Calculated properties

| Compound | Symmetry | Case | Theory | Remark | Result |
|---|---|---|---|---|---|
| tetragonal BeAuVO4 | I-4 | constrained to the BeAgVO4 lattice | DFT (PBEsol) | - | min. optical phonon freq. at Γ (imag. as negative) -78.25 1/cm |
| tetragonal Cs2TiBr4Cl2 | I4/mmm | - | DFT (PBEsol) | - | enthalpy of formation -1.77 eV/atom |
| monoclinic ordered Rb0.5K0.5O | C2/c | [001] axis strained uniaxially by +2.25% | PET-MAD-S 1.6+D3(BJ) (machine-learned potential) | - | min. optical phonon freq. at Γ (imag. as negative) 67.34 1/cm |
| BSe | Fmm2 | - | HSE06 hybrid DFT | doubtful: it includes the strain energy of another functional's geometry | enthalpy of formation -0.21 eV/atom |
| tetragonal ordered Mg0.2Cd0.8S | I-4m2 | - | DFT (PBEsol) | - | bulk modulus K 60 GPa |
| rhombohedral KICl2 | R-3m | - | HSE06 hybrid DFT | - | theoretical smallest valence-to-conduction band gap at the same k-point 3.692 eV; hole conductivity effective mass (directional harmonic mean) 1.436 m_e |
| tetragonal Sr3Al | P4/mmm | - | DFT-LDA | - | density of states within about 0.2 eV of the Fermi energy 1.082 states/eV per atom; Fermi-surface average of vF 3.130 10⁵ m/s |
| tetragonal CaVO2H | P4/mmm | - | r2SCAN meta-GGA | not the ground state; doubtful | enthalpy of formation -2.15 eV/atom |